Simulation summary

orthorhombic BeCdZnSe3 in Imm2, no. 44, uniaxial [010] strain of -3.6%, laterally clamped / mBEEF / theoretical band gap Eg 2.06 eV
orthorhombic MgZnHfO4 in Imma, no. 74 / GW (G0W0@r²SCAN) / theoretical band gap Eg 5.50 eV
tetragonal Sr5Bi2OTe in P4/mmm, no. 123, at p = 3 GPa / DFT (PBEsol) / theoretical band gap Eg 0.56 eV
monoclinic La2Hf2SiO9 in C2/m, no. 12, using the La2Ti2SiO9 cell parameters / evGW@r²SCAN / theoretical band gap Eg 6.77 eV
HgB2C8N8 in P-3m1, at 1.5 GPa / r²SCAN+D3(BJ) / theoretical band gap Eg 4.83 eV
tetragonal Ta2Ni2AlIn in P-4m2, no. 115, using the Ta2Pt2AlIn cell parameters / r²SCAN+rVV10 / theoretical band gap Eg 0.39 eV
trigonal TiSnTaS6 in P3m1, no. 156, [11-20] axis strained uniaxially by +0.5% / HSE06+D3(BJ) / theoretical band gap Eg 0.00 eV
GeSb2Te4, sheet, +2% uniaxial strain along a shortest lattice vector, other dimensions held / HSE06@PBE / theoretical band gap Eg 0.58 eV
tetragonal ScPdSb2 in P4/nmm, no. 129 / PBEsol+D3(BJ) / theoretical band gap Eg 0.00 eV
monoclinic C3H9Br2ITe in C2/c, no. 15 / HSE06 hybrid DFT / theoretical band gap Eg 3.32 eV
rhombohedral Y2ScInO6 in R-3, no. 148 / GW (G0W0@HSE06) / theoretical band gap Eg 6.12 eV
triclinic KGaBr6 in P1, no. 1, [001] axis strained uniaxially by -3% / HSE06 hybrid DFT / theoretical band gap Eg 3.38 eV
monoclinic Pb2Mg6Se7S in Cm, no. 8 / mBJ / theoretical band gap Eg 1.80 eV
triclinic BeCu2SiTeSe3 in P1, no. 1, P1 atomic arrangement with 50% mixed pairs / DFT (PBEsol) / theoretical band gap Eg 0.00 eV
cubic BaYPd4 in F-43m, no. 216 / r²SCAN-L / theoretical band gap Eg 0.00 eV
tetragonal RbPb2F5 in I4/mmm, no. 139 / HSE06 hybrid DFT / theoretical band gap Eg 4.97 eV
Ge3ZrO8 in P-42m / SCAN+rVV10 / theoretical band gap Eg 2.30 eV
tetragonal Ba3ZnP2O in P4/mmm, no. 123, at p = 1.5 GPa / evGW@r²SCAN / theoretical band gap Eg 1.54 eV
ZrTaGaC in P63mc / DFT (PBEsol) / theoretical band gap Eg 0.00 eV
hexagonal RbPbP in P63mc, no. 186, using the RbPbAs cell parameters / evGW0@PBEsol / theoretical band gap Eg 0.74 eV
tetragonal VNi2Si2 in I4/mmm, no. 139 / r2SCAN meta-GGA / theoretical band gap Eg 0.00 eV
CdGaPTe in R3m / HSE03 / theoretical band gap Eg 0.00 eV
trirutile ZnTa2O6, +1% (100) biaxial strain / DFT (PBEsol) / theoretical band gap Eg 2.75 eV [observed: unstrained ZnTa2O6 (Pbcn): band gap 4.36 eV]
tetragonal In3GaSb4 in I-42m, no. 121, [110] axis strained uniaxially by -2% / HSE06 hybrid DFT / theoretical band gap Eg 0.27 eV
orthorhombic CaB4O7 in Cmcm, no. 63, +1.2% (001) biaxial strain / DD-r²SCANH / theoretical band gap Eg 10.32 eV
Ta2P in I4/mcm / DFT-LDA / theoretical band gap Eg 0.00 eV
V3NiO8 in Cm / HSE06 hybrid DFT (remark: doubtful) / theoretical band gap Eg 1.62 eV
orthorhombic SnO in Pmn21, no. 31, +2.25% [100]/[001] shear strain / r²SCAN+rVV10 / theoretical band gap Eg 1.63 eV [observed: unstrained SnO (P4/nmm): band gap 0.7 eV (indirect, approximate)]
ZrTa2Fe3 in P4/mmm, spins ferromagnetic / HSE06 hybrid DFT / theoretical band gap Eg 0.00 eV
Hf2C in P-3m1, on the lattice of Ta2C / SCAN / theoretical band gap Eg 0.00 eV
Sb2Te3 in R-3m, +0.75% biaxial strain in the (10-10) plane / OFR2 / theoretical band gap Eg 0.00 eV [observed: unstrained Sb2Te3 (rhombohedral, R-3m): band gap 0.3 eV]
rhombohedral LiN3 in R-3m, no. 166, +1.12% [0001]/[1-100] shear strain / HSE06 hybrid DFT / theoretical band gap Eg 4.83 eV